MgCd2Zn3Te6 in No. 25
functional: DFT-PBEsol
bulk modulus: 44 GPa

Ti3Ir2AgGaAl2 in No. 38
functional: DFT-r2SCAN
calculated band gap: 0.00 eV

TeSe2 in No. 5, uniaxial [010] strain of -2%
functional: r2SCAN+D3(BJ)
volume: 28.8 Å³ per atom

Sc3ZrCu2 in No. 123, under biaxial strain of +2.4% in the (001) plane
functional: DFT-PBEsol
lowest optical phonon at the zone centre (negative if imaginary): 91.75 cm⁻¹